Formula; Method; Remark; Result
one Cl atom on free-standing graphene with a divacancy whose 4 rim atoms are replaced by N and O in turn; RPBE-D3(0) on r2SCAN+rVV10 geometries; "r2SCAN+rVV10 missed the one such barrier measured; bonds of the sheet break open; the atom probably desorbs more easily than it passes; partly strain, at r2SCAN+rVV10's lattice constant"; through-sheet diffusion barrier measured from the landing position 2.28 eV
Ga adatom on free-standing O-doped 1H-MoTe2 monolayer (one upper-face Te replaced by O); HSE06+rVV10 on r2SCAN+rVV10 geometries; not checked against measurements; "activation energy for passing through the sheet from above, starting from the landing site 2.65 eV; E_b(bottom→top) through the sheet, referenced to the landing site 2.02 eV"
one Sc atom on suspended single-layer 1H-WS2 with a vacancy cluster of one W plus three nearest-neighbour S atoms, cut from the top face; RPBE on r2SCAN+rVV10 geometries; "not checked against measurements; leaving the opening costs more"; "activation energy for passing through the sheet from above, starting from the landing site 0.36 eV; E_b(bottom→top) through the sheet, referenced to the landing site 0.15 eV"
one vanadium atom on an unsupported 1T-phase HfSe2 monolayer with one selenium vacancy on the upper side; HSE06+rVV10 on r2SCAN+rVV10 geometries; "not checked against measurements; may not be converged"; "activation energy for passing through the sheet from above, starting from the landing site 2.10 eV; E_b(bottom→top) through the sheet, referenced to the landing site 1.87 eV"
one Zn atom on free-standing monolayer 1T-PtSe2 with one Pt vacancy; rev-vdW-DF2 on r2SCAN+rVV10 geometries; "not checked against measurements; may not be converged; a trap on the path costs more to leave; from below, a trap on the path costs more to leave; the highest hop lies on one face, not in the crossing; leaving the opening costs more"; "activation energy for passing through the sheet from above, starting from the landing site 0.04 eV; E_b(bottom→top) through the sheet, referenced to the landing site 1.37 eV"
one Pb atom on suspended single-layer 1H-MoSe2 with a vacancy cluster of one Mo plus three nearest-neighbour Se atoms, cut from the top face; rev-vdW-DF2 on r2SCAN+rVV10 geometries; "not checked against measurements; assumes that the spin changes freely; leaving the opening costs more"; "activation energy for passing through the sheet from above, starting from the landing site 0.97 eV; E_b(bottom→top) through the sheet, referenced to the landing site 0.96 eV"
one Cd atom on free-standing monolayer 1H-WS2 with two neighbouring S vacancies in the upper face; rev-vdW-DF2 on r2SCAN+rVV10 geometries; "not checked against measurements; assumes that the spin changes freely"; "activation energy for passing through the sheet from above, starting from the landing site 5.60 eV; E_b(bottom→top) through the sheet, referenced to the landing site 5.87 eV"
one Pb atom on suspended single-layer 1H-WSe2 with a pair of neighbouring V_Se in the upper face; r2SCAN+rVV10; not checked against measurements; "activation energy for passing through the sheet from above, starting from the landing site 5.95 eV; E_b(bottom→top) through the sheet, referenced to the landing site 3.88 eV"
one Ca atom on substrate-free monolayer 1H-WS2 with a W-centred vacancy complex that includes all six S neighbours, three from each face; HSE06+rVV10 on r2SCAN+rVV10 geometries; "not checked against measurements; the empty opening is metastable; leaving the opening costs more"; through-plane migration barrier across the sheet from the landing site 0.51 eV
one Sr atom on free-standing pristine monolayer 1T-HfS2; RPBE on r2SCAN+rVV10 geometries; "not checked against measurements; may not be converged; assumes that the spin changes freely"; through-plane migration barrier across the sheet from the landing site 5.53 eV
one H atom on free-standing monolayer h-BN with a six-atom hole (one ring); r2SCAN+rVV10; "r2SCAN+rVV10 missed the one such barrier measured; the atom falls into the opening, which then holds it; leaving the opening costs more"; through-sheet diffusion barrier measured from the landing position 0.00 eV
Mn adatom on free-standing graphene with a H-passivated six-atom pore (one ring missing), one H on each of the 6 rim atoms; RPBE on r2SCAN+rVV10 geometries; "not checked against measurements; the highest hop lies on one face, not in the crossing"; through-plane migration barrier across the sheet from the landing site 1.41 eV
one Zn atom on suspended single-layer 1H-WSe2 with a vacancy cluster of one W plus three nearest-neighbour Se atoms, cut from the top face; r2SCAN+rVV10; "not checked against measurements; leaving the opening costs more"; "activation energy for passing through the sheet from above, starting from the landing site 0.34 eV; E_b(bottom→top) through the sheet, referenced to the landing site 0.20 eV"